First-principles data

Task: estimate the DD-r²SCAN result for Co on Zr's site in monoclinic ZrO2 [P21/c] (net spin 5 μB at charge 0 and 4 μB at charge -1).
Answer: configuration coordinate displacement ΔQ for the 0/-1 transition 2.92 amu^½ Å and peak atomic displacement for the 0/-1 charge-state pair 0.24 Å

Q: What does r²SCAN+rVV10 give for a surface Mo atom (bonded to 10 Mo, and to Cl and Al of the adsorbate; level with the adsorbate-free surface's top heavy atom) beside intact adsorbed AlMe2Cl on Mo(110) (clean surface) (coverage 0.89 per nm²) (remark: at best metastable, as a reacted form is lower)?
A: The min. Mo-Mo bond distance is 2.67 Å, the d_max(Mo–Mo) is 3.18 Å, the length of the Mo-Cl bond to the adsorbed species is 2.60 Å and the length of the Mo-Al bond to the adsorbed species is 2.74 Å.

Task: estimate the scalar-relativistic ωB97M-V result for the As–I pair (neutral atoms, isolated) (lowest electronic state found, relative to the separate atoms) (remark: not checked against measurements).
Answer: interaction energy ΔE_int at 0.3 Å 10341.6 eV, interaction energy ΔE_int at 0.35 Å 7018.0 eV, interaction energy ΔE_int at 0.4 Å 4928.7 eV, interaction energy ΔE_int at 0.45 Å 3468.7 eV, interaction energy ΔE_int at 0.5 Å 2512.2 eV and interaction energy ΔE_int at 0.6 Å 1424.5 eV

Task: estimate the HSE06 on r²SCAN geometries result for a Ga atom (neighbours O at 1.83, 1.86, 1.88 and 1.90 Å; nearest metal Zn at 2.94 Å; 4.5 Å from the defect) at an O vacancy (charge +1; the missing O was bonded to 4 Zn; nearest metals Zn at 1.9 Å, Zn at 2.0 Å, Zn at 2.8 Å, Zn at 2.9 Å and Zn at 3.2 Å) in a-InGaZnO (In:Ga:Zn = 1:3:6) (remark: a learned potential made the glass; this form is never the stable one in HSE06).
Answer: integrated s spin density within the atom's PAW sphere 0.002 electrons, np↑ − np↓ within the atomic PAW sphere 0.001 electrons and d component of the site-projected spin magnetisation (PAW sphere) 0.001 electrons

Task: estimate the vdW-DF2 result for Cl(ads) on bare RuAl(110), atomic adsorption (coverage 1.00 per nm²).
Answer: shortest Cl(adsorbate)-Al(surface) bond length 2.41 Å

Q: What does RPBE//rev-vdW-DF2 give for cleavage of adsorbed cyclo[CH(SiH3)CHCHCHCH] into adsorbed cyclopentadienyl and adsorbed SiH3 on the mixed Co/Si-terminated CoSi(100) surface (remark: it probably has a faster way to split)?
A: The ETS − EIS, with the adsorbed reactant as initial state is 0.72 eV and the ETS − E(gas-phase reactant) is 0.00 eV.

Q: What does DFT (r2SCAN) give for a Ru-for-Ga substitution (Ru_{Ga}) in α-gallium mononitride (charge +1)?
A: The ⟨q_Bader⟩ over 3 N atoms at 1.9 Å from the defect centre is -1.40 e, the net atomic charge from Bader analysis for one N atom 2.0 Å from the center of the defect is -1.42 e, the net atomic charge from Bader analysis for one N atom 3.1 Å from the center of the defect is -1.61 e and the ⟨q_Bader⟩ over 10 Ga atoms at 3.2 Å from the defect centre is 1.61 e.

Task: estimate the r²SCAN on r²SCAN+rVV10 geometries result for Al(Hf) substitutional point defect at the 180° domain wall with (010) wall plane in FE orthorhombic Pca2_1 HfO2 (with the tetragonal pattern reversed and the polar layers in register, which is locally Pbca, at -2% biaxial strain across the polar axis, charge -1, defect at (0, 0, 0) of the non-polar parent's cell, one defect per 52 Å² of wall) (remark: not checked against measurements; uncorrected for its images' field, which can attract the wall).
Answer: defect–domain-wall binding energy (positive = attractive) 0.020 eV and absolute energy difference between the two domains 0.000 eV

Task: estimate the r²SCAN+rVV10 result for the reaction Cl* + H* → HCl(g) (recombinative desorption) at neighbouring atoms of two dimers in one row (Ge-Cl and Ge-H) on otherwise clean Si(001)-2×1, with its top two layers of Ge (2.36 nm² cell).
Answer: ZPE contribution to the activation energy -0.06 eV

Q: What does HSE06-D3(BJ)//r²SCAN+rVV10 give for the reaction Hf* + 2 BCl3(g) → [2 B in Hf's place, with 2 Cl adsorbed]* + HfCl4(g) at a top Hf atom (originally bonded to 5 O) on a-HfO2 surface, no adsorbates (1.19 nm² cell) (remark: not checked against measurements; one patch of a glass that a learned potential made)?
A: The calculated reaction energy of the conversion reaction is -4.48 eV.

Task: estimate the PBEsol on HSE06 geometries result for the mean line of the regular O atoms inside the amorphous SiO2 in a stack of SiO2 on the polar faces of Al0.25Ga0.75N (remark: one small model of the interface).
Answer: RMS deviation of per-atom initial-state O 1s shifts from their mean 0.17 eV

Q: What does harmonic transition-state theory on optB88-vdW//rev-vdW-DF2 give for the reaction Al(N(CH3)2)(CH3)* → Al(CH3)* + N(CH3)2* on Al-terminated γ-TiAl(110) (remark: the same calculation in rev-vdW-DF2 missed its lab check on barriers)?
A: The log10 of the rate constant of the forward reaction in s⁻¹ at 200 °C is 5.8, the log10 of the rate constant of the forward reaction in s⁻¹ at 300 °C is 7.1, the log10 of the rate constant of the forward reaction in s⁻¹ at 400 °C is 8.0 and the log10 of the reverse reaction rate per site in s⁻¹ at unit coverages and 300 °C is 8.5.